Calculated properties

## α-cristobalite SiO2(101) with a single-silanol density of 4.9 nm⁻², reaction Mg-O-H* + ZnEt2 → Mg-O-ZnEt* + C2H6 (next cycle's ligand exchange; following O-H* + MgCp2 → O-Mg(C5H5)* + CpH and then O-Mg(C5H5)* + H2O → O-Mg(OH)* + CpH; the grafted Mg is bonded to two O and one OH of the surface), computational cell spanning 1.63 nm^2
HSE06-D3(BJ)//r2SCAN+rVV10 results
remark: not checked against measurements; other bonds change too; the starting surface has a lower form
reaction energy after byproduct desorption, relative to the separated reactants: -2.30 eV
ΔE (separated reactants → adsorbed products, before desorption): -2.45 eV
gaseous product desorption energy: 0.15 eV